| Compound | Symmetry | System | Method | Work function [eV] |
|---|---|---|---|---|
| Heusler ScPd2In | Fm-3m | (111) surface, ending in half a plane of Pd over Sc | r2SCAN | 3.61 |
| Sr2MnNbO6 | I4/m | (110) surface, ending in O over MnNbO2 | r2SCAN | 4.15 |
| Ba2Ir3O10 | C2/m | (20-1) surface, ending in 2 O (out of BaO2) over 2 Ir | r2SCAN | 5.33 |
| SrCa2Ag2Al7 intermetallic | #166 | (0001) face, terminated by a half layer of Al, with Ca beneath | r2SCAN | 2.95 |
| strontium aluminum arsenide (Sr5Al2As6) | #55 | (041) face, Al-terminated, with As beneath | r²SCAN+rVV10 | 3.82 |
| NbPtGe | Pnma | (210) surface, ending in Ge over Nb | r2SCAN | 4.68 |
| calcium bismuth oxide (Ca3BiO6) | #148 | (11-23) face, Bi-terminated, with O beneath | r2SCAN | 5.10 |
| NdAuIn | P-62m | (0001) surface, ending in Au2In3 over Nd3Au | r2SCAN | 4.30 |